Computed values

crystal & space group & system & functional & remark & density of states within about 0.4 eV of the Fermi level [states/eV per atom] \\
\hline
4H-NbSe2 & P-6m2, no. 187 & - & DFT-r2SCAN & doubtful & 0.689 \\
MoW2Si6 & Immm, no. 71 & substitutional germanium on the silicon site (Ge_{Si}) (next to 2 Mo, 5 Si and 3 W), dopant: Ge, 16.7% & DFT-PBE & - & 0.156 \\
rock-salt ZrN & Fm-3m, no. 225 & substitutional hafnium on the zirconium site (Hf_{Zr}), on 1 of 16 sublattice sites & DFT (LDA) & - & 0.309 \\
ZrHf2STe5 & Cm, no. 8 & - & optB88-vdW & - & 0.245 \\